DFT results

| Crystal | Space group | Functional | Result |
|---|---|---|---|
| SrNb(BO3)2 | P-1 | HSE06 hybrid DFT | highest Nb on-site moment magnitude within atom-centered spheres 0.49 Bohr magnetons |
| K2NaLuF6 | Fm-3m | r2SCAN shifted to the HSE06 gap | direct-transition absorption onset at α = 10 × 10⁴ cm⁻¹ 10.76 eV; direct optical absorption coefficient α at λ = 589 nm 0.00 per μm; ideal solar conversion efficiency of a 0.5 micron thick PV cell without phonon-assisted absorption 0.0 % |
| YPt4Ag | No. 216 | r2SCAN meta-GGA | bulk modulus B0 185 GPa |
| Cu3In2GaSe6 | No. 5 | r2SCAN meta-GGA | pressure derivative of the band gap 51.3 meV/GPa; computed hydrostatic deformation potential of the gap (dE_g/dlnV) -3.27 eV; computed volume deformation potential of the minimum direct band gap -3.27 eV; B 63.8 GPa |
| NiMnO2(OH) | No. 36 | r2SCAN+U | net magnetic moment μ 0.0 μB/atom |
| SrCaAt4 | P2/m | r2SCAN+rVV10 | nearest-neighbour bond length d(Ca–At) 3.24 Å; nearest-neighbour bond length d(Sr–At) 3.36 Å |
| CrSnS2 | No. 166 | r2SCAN meta-GGA | shear modulus 27.8 GPa; Young's modulus E 73.4 GPa; Poisson's coefficient ν 0.32; density ρ 4.67 g/cm3; B 65.6 GPa; universal elastic anisotropy index 1.9 |
| Hf2ZrNi4As4 | No. 6 | r2SCAN meta-GGA | EFG Vzz (Zr) -2.96 ×10²¹ V/m²; zirconium electric field gradient (EFG) asymmetry parameter 0.73; magnitude of CQ(Zr) 12.6 MHz; maximum zirconium nuclear quadrupole resonance (NQR) frequency 3.49 MHz |